{"formula": "tetragonal Fe₄Co₂NiIr", "sg": "P4/mmm", "xc": "r²SCAN", "total magnetic moment per atom [μB per atom]": 2.23}
{"formula": "CaCu5-type lanthanum pentanickel", "xc": "GGA-PBE", "total magnetic moment per atom [μB per atom]": 0.24}
{"formula": "cubic Ac₂AuAl", "sg": "Fm3̄m", "xc": "r²SCAN", "total magnetic moment per atom [μB per atom]": 0.00}
{"formula": "orthorhombic Sb₂O₃ (antimony trioxide)", "sg": "Pna2₁", "xc": "GGA-PBE", "total magnetic moment per atom [μB per atom]": 0.00}
{"formula": "tetragonal GdAlSi", "sg": "I4₁md", "xc": "r²SCAN", "total magnetic moment per atom [μB per atom]": 0.00}
{"formula": "tetragonal Rb₂CrVF₆", "sg": "I4/mmm", "xc": "r2SCAN+U", "total magnetic moment per atom [μB per atom]": 0.00}
{"formula": "Ba3ZnAl2Si3", "sg": "P-62m", "xc": "r²SCAN", "total magnetic moment per atom [μB per atom]": 0.06}
{"formula": "hexagonal BaPd₃Si₂", "sg": "P6/mmm", "xc": "r²SCAN", "total magnetic moment per atom [μB per atom]": 0.00}